With r2SCAN, we obtain for intermetallic Sr2Mg2Mn2Sn3 (I4mm) a net spin moment of 0.00 μ_B/atom. With r2SCAN, we obtain for intermetallic LiHfSn (P63/mmc) a net spin moment of 0.00 μ_B/atom. With r2SCAN, we obtain for TlYI4 (thallium yttrium iodide) (C2/c) a net spin moment of 0.00 μ_B/atom. With r2SCAN+U, we obtain for Li5Fe3O8 (lithium iron oxide) (P1) a net spin moment of 0.19 μ_B/atom. Calculations on LaIrAl2As (I4mm) with PBE yield a net spin moment of 0.00 μ_B/atom. Calculations on cubic Sr2Si (Fm-3m) with r2SCAN yield a net spin moment of 0.00 μ_B/atom. Calculations on cubic perovskite TlNiF3 (Pm-3m) with r2SCAN+U yield a net spin moment of 0.00 μ_B/atom. As measured, TlNiF3 (6H, P63/mmc) has a saturation moment per atom of 0.084 μB (77 K). Calculations on LaNiSiN (P4/nmm) with r2SCAN yield a net spin moment of 0.00 μ_B/atom. With r2SCAN, we obtain for intermetallic Zr2Cu5 (R-3m) a net spin moment of 0.00 μ_B/atom. With PBE, we obtain for double perovskite Ca2MgTeO6 a net spin moment of 0.00 μ_B/atom. Calculations on NiHf2O5 (I4/m) with PBE yield a net spin moment of 0.00 μ_B/atom. Calculations on Li2RuTe2 (lithium ruthenium telluride) (P-3m1) with r2SCAN+rVV10 yield a net spin moment of 0.00 μ_B/atom. Calculations on CsBaPS4 (P21/m) with PBE yield a net spin moment of 0.00 μ_B/atom. With r2SCAN, we obtain for SrBeO2 (strontium beryllium oxide) (I-42d) a net spin moment of 0.00 μ_B/atom. With PBE, we obtain for Rb2LiCuTe2 (P-4m2) a net spin moment of 0.00 μ_B/atom. With r2SCANh, we obtain for NaCuCd3S4 (sodium copper cadmium sulfide) (R3m) a net spin moment of 0.00 μ_B/atom. Calculations on LiFeGe (lithium iron germanide) (Pmmn) with r2SCAN yield a net spin moment of 0.88 μ_B/atom. With r2SCAN, we obtain for SrPd3Ga2 (P6/mmm) a net spin moment of 0.00 μ_B/atom. Calculations on RaAg2S2 (radium silver sulfide) (I4/mmm) with HSEsol yield a net spin moment of 0.00 μ_B/atom. With PBE, we obtain for Ta3Nb2WSi2 (tantalum niobium tungsten silicide) (C2) a net spin moment of 0.00 μ_B/atom. With PBE, we obtain for Ca4CuBN4 (P4/mmm) a net spin moment of 0.00 μ_B/atom. Calculations on monoclinic NaMnO2 with r2SCAN+rVV10 yield a net spin moment of 0.00 μ_B/atom. With HSE06, we obtain for KTaB2O6 (Pmn21) a net spin moment of 0.00 μ_B/atom. With PBE, we obtain for Rb3ScBr4Cl2 (C2/c) a net spin moment of 0.00 μ_B/atom. With PBE, we obtain for TiWB2 (titanium tungsten boride) (Amm2) a net spin moment of 0.00 μ_B/atom. With r2SCAN, we obtain for Ti5Sb3Se (P63/mcm) (remark: the magnetic order is undecided) a net spin moment of 0.04 μ_B/atom. Calculations on intermetallic EuHgBi2 (I4/mmm) with r2SCAN+rVV10 yield a net spin moment of 0.00 μ_B/atom. Calculations on CeRh3B2 (cerium rhodium boride) (P6/mmm) with r2SCAN (remark: the magnetic order is undecided) yield a net spin moment of 0.15 μ_B/atom. As measured, CeRh3B2 (P6/mmm) has a saturation moment per atom of 0.0617 μB (magnetization). With HSE06, we obtain for CaMg4O5 (C2/m) a net spin moment of 0.00 μ_B/atom. Calculations on RbSbBr6 (F-43m) with r2SCAN+rVV10 yield a net spin moment of 0.00 μ_B/atom. With r2SCAN+U, we obtain for ScUO3 (scandium uranium oxide) (Pnma) a net spin moment of 0.00 μ_B/atom. Calculations on RaSc2Se4 (radium scandium selenide) (Pnma) with r2SCAN+rVV10 yield a net spin moment of 0.00 μ_B/atom.